Calculated properties

At the harmonic transition-state theory on rev-vdW-DF2 level, CCCHCHO* → CCCHCO* + H* on Rh(100) (remark: this method missed its lab check on barriers) shows a log10 of the rate constant of the forward reaction in s⁻¹ at 200 °C of 7.8, a log10 of the rate constant of the forward reaction in s⁻¹ at 300 °C of 8.8, a log10 of the rate constant of the forward reaction in s⁻¹ at 400 °C of 9.5 and a log10 of the reverse rate coefficient in s⁻¹ per surface site at 300 °C, for unit coverages of the reacting species of 6.6.

According to harmonic transition-state theory on RPBE//rev-vdW-DF2, the surface reaction CH3OH* → CH3* + OH* on the (10-15) facet of Ru precovered with 0.6 p-cymene nm⁻² (1.69 nm² cell, cymene: p-cymene) (remark: the search may have missed a lower arrangement of the layer) has a log10 of the rate constant of the forward reaction in s⁻¹ at 200 °C of -1.7, a log10 of the rate constant of the forward reaction in s⁻¹ at 300 °C of 1.0, a log10 of the rate constant of the forward reaction in s⁻¹ at 400 °C of 2.9, a log10 of the reverse rate coefficient in s⁻¹ per surface site at 300 °C, for unit coverages of the reacting species of -10.4 and a base-10 logarithm of the reaction probability per incident gas molecule at 300 °C, if not blocked by the layer of -13.2.